With DFT-r2SCAN, we obtain for RhFe2Ta in I4/mmm, no. 139 a net magnetic moment μ of 1.22 μB/atom.

With mBJ, we obtain for GaInO3 in R32, no. 155 a computed Eg^dir of 3.861 eV. Experiment gives GaInO3 (β-Ga2O3 type, C2/m) a band gap of 3.3 eV (approximate).

Calculations on PtCs2P2 in Cmcm, no. 63 with DFT-r2SCAN yield a volume per atom of 32.3 Å^3/atom.

With r2SCAN+D3(BJ), we obtain for MoSnS4 in Pm, no. 6 (remark: without LO-TO splitting) a highest Γ-point phonon frequency of 388 cm⁻¹.